Calculated properties

Si2CN4 [Aea2, No. 41], H_N defect, lattice site of multiplicity 8 and Wyckoff letter b, bonded to 1 C, bond lengths averaging 1.21 Å by DFT-HSE06 → nearest-neighbour distance dNN of H (neighbour: C), charge +2 1.10 Å, off-centre displacement of the H atom at charge +2 1.42 Å, nearest-neighbour distance dNN of H (neighbour: Si), charge 0 1.46 Å, off-centre displacement of the H atom at charge 0 0.31 Å, nearest-neighbour distance dNN of H (neighbour: C), charge -2 1.10 Å, off-centre displacement of the H atom at charge -2 1.63 Å